DFT results

RPBE gives Cl diffusion along the coincidence interface of Mo(110) with N-terminated WC-type TaN(0001) (matched at 15:14 surface cells, rotated by 0.4°, TaN strained by 1.4% and -0.7%) (remark: the same calculation in r2SCAN missed its lab check; an idealized interface) an activation energy for migration of the Cl–vacancy pair on Mo sites along [-111] of 3.23 eV, an activation energy for migration of the Cl–vacancy pair on Mo sites along [1-12] of 1.76 eV, a migration activation energy Em of interstitial(cy) Cl parallel to [-111] of 2.71 eV and a migration activation energy Em of interstitial(cy) Cl parallel to [1-12] of 1.71 eV.